Formula & Symmetry & Functional & Result \\
\hline
Sr$_{2}$Rh$_{4}$SbAs$_{3}$ & P$\bar{4}$m2 & r2SCAN meta-GGA & 4d-projected electron count per Rh site in the occupied bands 8.5; Rh 4d-band center vs. E$_{F}$ (occupied states) -2.72 eV; 5s-projected electron count per Sb site in the occupied bands 1.6; Sb 5s-band center vs. E$_{F}$ (occupied states) -10.10 eV; 5p-projected electron count per Sb site in the occupied bands 3.4; Sb 5p-band center vs. E$_{F}$ (occupied states) -3.95 eV \\
Y$_{3}$MnPd$_{12}$ & P4/mmm & r2SCAN meta-GGA & 4d-projected electron count per Y site in the occupied bands 2.0; Y 4d-band center vs. E$_{F}$ (occupied states) -2.83 eV; 3d-projected electron count per Mn site in the occupied bands 5.4; Mn 3d-band center vs. E$_{F}$ (occupied states) -2.98 eV; 4d-projected electron count per Pd site in the occupied bands 9.4; Pd 4d-band center vs. E$_{F}$ (occupied states) -2.59 eV \\